Calculated properties

Calculations on a surface Y atom (bonded to 6 O, and to Cl of the adsorbate; 1.4 Å below the adsorbate-free surface's top heavy atom) beside the adsorbed product of the step O-H* + TiCl4 → O-TiCl3* + HCl on bixbyite-phase Y$_{2}$O$_{3}$(111) after hydroxylation, with 3.1 OH/nm² in bridging positions (at a coverage of 0.52/nm²) with PBEsol ΔSCF on r2SCAN+rVV10 geometries (remark: its lab check passed, but had no case like this; its calibration, in a metal, may not carry over; the product may have lower forms; less sure for a transition metal in a compound) yield a core-level Y 3d5/2 binding energy (from the vacuum level of the adsorbate-free surface, calibrated to one measured line) of 160.44 eV.